Within r²SCAN+rVV10, AuSbO$_{2}$ in P$\bar{1}$, no. 2 is found to have a net magnetic moment μ of 0.0 μB/atom. Mo$_{3}$B in P$\bar{3}$1m, no. 162 was studied in r²SCAN, where its net magnetic moment μ equals 0.0 μB/atom. ScAgSb$_{2}$ in P4/nmm, no. 129 was studied in r²SCAN+rVV10, where its net magnetic moment μ equals 0.0 μB/atom. Within r²SCAN, La2HfO4 in Cm (remark: the magnetic order is undecided) is found to have a net magnetic moment μ of 0.0 μB/atom.